Calculated properties

AgAu7Ga2Sb2 (I4/mmm) by r2SCAN => absorption of a small sphere in water (400 to 700 nm) 17 μm²/μm³, absorption of a small sphere in water (700 to 1350 nm) 1.9 μm²/μm³
orthorhombic Pb<sub>2</sub>PtRb (Cmcm) by r2SCAN => absorption of a small sphere in water (400 to 700 nm) 17 μm²/μm³, absorption of a small sphere in water (700 to 1350 nm) 7.6 μm²/μm³